1. Ti4Rh5Al (P4/mmm, no. 123): DFT (r2SCAN) wavelength (dip in reflectance) 510 nm, reflectance (dip in reflectance) 46 %
2. YAuGa3 (I4mm): DFT (r2SCAN) wavelength (dip in reflectance) 390 nm, reflectance (dip in reflectance) 57 %
3. Ba2MgSn6 (P-3m1): DFT (r2SCAN) wavelength (dip in reflectance) 460 nm, reflectance (dip in reflectance) 58 %
4. diindium tritelluride (P-3m1, no. 164): r²SCAN+rVV10 wavelength (dip in reflectance) 400 nm, reflectance (dip in reflectance) 40 %
5. Ti4Rh5Cu (P4/mmm, no. 123): DFT (r2SCAN) wavelength (dip in reflectance) 700 nm, reflectance (dip in reflectance) 50 %
6. Ti2Fe2Rh2InAl (P-4m2): DFT (r2SCAN) wavelength (dip in reflectance) 580 nm, reflectance (dip in reflectance) 47 %
7. HfPt6Cu5 (Cmmm, no. 65): DFT (r2SCAN) wavelength (dip in reflectance) 460 nm, reflectance (dip in reflectance) 53 %
8. Sc6Au2ON (Fm-3m, no. 225): DFT (r2SCAN) wavelength (dip in reflectance) 410 nm, reflectance (dip in reflectance) 22 %
9. Ca2PtCuAl4 (Amm2, no. 38): DFT (r2SCAN) wavelength (dip in reflectance) 580 nm, reflectance (dip in reflectance) 49 %
10. YNi2Ge3 (I4/mmm, no. 139): DFT (r2SCAN) wavelength (dip in reflectance) 390 nm, reflectance (dip in reflectance) 44 %
11. Y3In11 (Immm, no. 71): DFT (r2SCAN) wavelength (dip in reflectance) 520 nm, reflectance (dip in reflectance) 67 %
12. Mn2TaGa (P4/mmm, no. 123): DFT (r2SCAN) wavelength (dip in reflectance) 630 nm, reflectance (dip in reflectance) 49 %
13. ScRuCuGa (F-43m, no. 216): DFT (r2SCAN) wavelength (dip in reflectance) 620 nm, reflectance (dip in reflectance) 41 %
14. CaIr6Al12 (R-3m, no. 166): DFT (r2SCAN) wavelength (dip in reflectance) 690 nm, reflectance (dip in reflectance) 34 %
15. Nb2Ni2Pd (P4/mbm): DFT (r2SCAN) wavelength (dip in reflectance) 620 nm, reflectance (dip in reflectance) 50 %
16. BaMg3Zn2 (C2/m): DFT (r2SCAN) wavelength (dip in reflectance) 500 nm, reflectance (dip in reflectance) 64 %